{"formula": "rhombohedral MgZn4Se2Te3", "sg": "R3m, no. 160", "case": "+2% uniaxial strain along [1-100], other dimensions held", "xc": "DFT-HSE06", "lowest optical phonon at the zone centre (negative if imaginary) [cm⁻¹]": 29.51}
{"formula": "K3RbBeSb2", "sg": "R3m", "xc": "SevenNet-l3i5+D3(BJ) (machine-learned potential)", "bulk modulus [GPa]": 14}
{"formula": "rhombohedral HfSi5C6", "sg": "R3, no. 146", "case": "+3% biaxial strain in the (0001) plane, other dimensions held", "xc": "DFT-r2SCAN", "energy relative to the unstrained cell [meV/atom]": 32.93, "mean in-plane stress, positive in tension [GPa]": 14.80}
{"formula": "Nb3V", "sg": "Cmcm", "xc": "DFT-PBEsol", "bulk modulus [GPa]": 183}